{"compound": "Al2MgSe2S2", "space_group": "P2, #3", "method": "LDA", "mean electron effective mass [electron masses]": 0.40}
{"compound": "Hf2ZrS2Se4", "space_group": "P3m1, #156", "method": "SCAN+rVV10", "mean electron effective mass [electron masses]": 0.61}
{"compound": "In4PAs2Sb", "space_group": "P-4m2, #115", "method": "HISS", "mean electron effective mass [electron masses]": 0.05}
{"compound": "Hg2PbSrO2S2", "space_group": "P3m1, #156", "method": "r2SCAN+rVV10", "mean electron effective mass [electron masses]": 0.29}
{"compound": "FrCs5H2F4", "space_group": "C2/m", "method": "r2SCAN", "mean electron effective mass [electron masses]": 0.48}
{"compound": "Zn5SSe3Te", "space_group": "Imm2, #44", "method": "r2SCAN", "mean electron effective mass [electron masses]": 0.14}
{"compound": "Al2PAsO8", "space_group": "Cmmm, #65", "method": "TASK", "mean electron effective mass [electron masses]": 0.43}
{"compound": "BaSrBi2S5 (barium strontium bismuth sulfide)", "space_group": "Cm, #8", "method": "AM05", "mean electron effective mass [electron masses]": 0.34}
{"compound": "Li2GaScO4 (lithium gallium scandium oxide)", "space_group": "P2/m, #10", "method": "r2SCAN+D3(BJ)", "mean electron effective mass [electron masses]": 0.57}
{"compound": "HfSnSi2O8", "space_group": "P2/m, #10", "method": "SOGGA", "mean electron effective mass [electron masses]": 0.50}
{"compound": "InAl4N5 (indium aluminum nitride)", "space_group": "R-3m, #166", "method": "r2SCAN", "mean electron effective mass [electron masses]": 0.54}
{"compound": "BaGeF4", "space_group": "P4/mmm, #123", "method": "r2SCAN", "mean electron effective mass [electron masses]": 0.57}
{"compound": "MgZrPbO5 (magnesium zirconium lead oxide)", "space_group": "P-1, #2", "method": "PBEsol", "mean electron effective mass [electron masses]": 0.41}
{"compound": "MgHfF6", "space_group": "R-3", "method": "HSE06", "mean electron effective mass [electron masses]": 0.61}
{"compound": "lead metatantalate (PbTa2O6)", "space_group": "C2/m, #12", "method": "rVV10", "mean electron effective mass [electron masses]": 1.00}
{"compound": "GaBP2", "space_group": "P3m1, #156", "method": "LDA", "mean electron effective mass [electron masses]": 0.32}
{"compound": "Fr4ClBr3", "space_group": "Pm-3m, #221", "method": "r2SCAN", "mean electron effective mass [electron masses]": 0.35}
{"compound": "BaCa2Bi2", "space_group": "P-3m1", "method": "HLE17", "mean electron effective mass [electron masses]": 0.68}
{"compound": "NaYOsH6 (sodium yttrium osmium hydride)", "space_group": "F-43m, #216", "method": "HLE16", "mean electron effective mass [electron masses]": 0.76}
{"compound": "SrSn5Te6 (strontium tin telluride)", "space_group": "C2/m, #12", "method": "WC", "mean electron effective mass [electron masses]": 0.12}
{"compound": "NaSrP (sodium strontium phosphide)", "space_group": "P4/nmm, #129", "method": "PBEsol", "mean electron effective mass [electron masses]": 0.09}
{"compound": "CsZnSbBr4Cl2", "space_group": "C2", "method": "SCAN+rVV10", "remark": "doubtful", "mean electron effective mass [electron masses]": 1.29}
{"compound": "Li3PO4", "space_group": "I-42m", "method": "r2SCAN", "mean electron effective mass [electron masses]": 0.61}
{"compound": "Pb3Sn2CdTe6 (lead tin cadmium telluride)", "space_group": "C2/m, #12", "method": "r2SCAN", "remark": "doubtful: the gap is so narrow that the bands may be inverted", "mean electron effective mass [electron masses]": 0.17}
{"compound": "ScSeCl", "space_group": "Pmmn, #59", "method": "r2SCAN+D3(BJ)", "mean electron effective mass [electron masses]": 1.98}
{"compound": "Na2Ag2ThS4 (sodium silver thorium sulfide)", "space_group": "C2/m, #12", "method": "r2SCAN+D4", "mean electron effective mass [electron masses]": 0.35}
{"compound": "Zn2CdSTeSe", "space_group": "C2, #5", "method": "HLE17", "mean electron effective mass [electron masses]": 0.16}
{"compound": "CaMg2CdO4 (calcium magnesium cadmium oxide)", "space_group": "Cmmm, #65", "method": "PBEsol", "mean electron effective mass [electron masses]": 0.29}
{"compound": "Rb2SCl6", "space_group": "Fm-3m, #225", "method": "mTASK", "mean electron effective mass [electron masses]": 0.81}
{"compound": "K3Rb3OTe2", "space_group": "Fmm2, #42", "method": "MS0", "mean electron effective mass [electron masses]": 0.35}
{"compound": "TlSr2IO6", "space_group": "R3, #146", "method": "r2SCAN", "mean electron effective mass [electron masses]": 1.01}
{"compound": "RbBrCl2", "space_group": "R-3m", "method": "LDA", "mean electron effective mass [electron masses]": 0.80}